DFT results

DFT (r2SCAN) gives Ti2HfThO8 (I-4) a heat of formation of -3.61 eV per atom.